Computed values

[SevenNet-l3i5 (machine-learned potential)] SrCaPtAl [#160]: isotropic shear modulus μ (Hill approximation) = 7.51 GPa, E_VRH = 20.05 GPa, single-crystal elastic constant C11 = 46.98 GPa, single-crystal elastic constant C12 = 29.20 GPa, single-crystal elastic constant C13 = 9.27 GPa, single-crystal elastic constant C33 = 20.47 GPa
[PET-MAD-S 1.6 (machine-learned potential)] AlInGa4PAs5 [#25]: isotropic shear modulus μ (Hill approximation) = 38.65 GPa, E_VRH = 96.70 GPa, Γ-point frequency of the computational cell's topmost phonon branch = 354.9 cm^-1, ΔE_mix vs. Pmm2 In2Ga4PAs5 and Pmm2 Al2Ga4PAs5 = 5.041 meV atom⁻¹, Poisson's ratio (Hill) = 0.251, Vickers hardness predicted by an empirical model = 5.835 GPa